When Al2NP [P3m1] is calculated with LDA, the bulk modulus K is 119 GPa. We ran PBE on B2 RuTi and found that its electronic density of states near the Fermi level (within about 0.2 eV) is 0.254 states/eV per atom and its mean carrier speed at the Fermi energy is 7.335 10⁵ m/s.